Computed values

Within r2SCAN, tetragonal hafnium germanide (Hf₂Ge) [I4/mcm, #140] is found to have a density of states within about 0.2 eV of the Fermi energy of 0.367 states/eV per atom.
Within LDA, the neutral point defect V_S (next to 1 Bi, 2 In and 1 Zn) in orthorhombic zinc bismuth indium sulfide (ZnBiInS₄) [Imma, #74] (28-atom cell, chemical potentials of the pure elements) (remark: doubtful: it includes the strain energy of another functional's geometry) is found to have an E_form of 1.91 eV.
Within PBEsol, a sheet of V2Pt3S3Se7 (remark: doubtful: it relaxed to a cell whose proportions differ from the given one's by over 8%) is found to have a highest spin magnetic moment among all atomic sites of 0.980 μB.
Within PBEsol, the (110) surface of cubic RuCoGa₂ intermetallic [Fm-3m, #225] (4.1 Å slab) is found to have a work function Φ of 4.74 eV.